Simulation summary

Formula & Space group & System & Method & Remark & Result \\
\hline
LiAuCl2 & Amm2 & - & SevenNet-l3i5 (machine-learned potential) & doubtful: it relaxed to a cell whose proportions differ from the given one's by over 8% & formation energy -0.82 eV atom⁻¹ \\
Zr3MoC4 & No. 12 & +1.5% [001] uniaxial strain & MACE-MPA-0 (machine-learned potential) & - & strain-induced change in total energy 3.525 meV/atom; uniaxial tensile stress (negative in compression) 6.099 GPa \\
Co3NiSiPb & No. 156 & -1% [0001] uniaxial strain & MACE-MPA-0 (machine-learned potential) & - & average volume per atom 13.3 Å^3/atom \\
Mg4Co7As6 & Im-3m & - & PBE & - & computed lowest unoccupied minus highest occupied band energy on the Brillouin-zone sampling grid (can exceed the band gap, 0 if smaller than 0.1 eV) 0.00 eV \\
zinc-blende cadmium(II) sulfide & - & +1% [111] uniaxial strain & SevenNet-l3i5 (machine-learned potential) & - & strain-induced change in total energy 0.484 meV/atom; uniaxial tensile stress (negative in compression) 0.603 GPa \\
Cd2ZnTe3 & No. 44 & (010)-plane biaxial strain: -1% & HSE06@PBE & - & computed direct band gap 1.594 eV \\
CaCo6Ge3Si3 & P-6m2 & at 3 GPa & rSCAN & - & computed band gap E_g 0.00 eV \\
Ti2N2O & No. 36 & - & RPBE & - & average volume per atom 17.1 Å^3/atom \\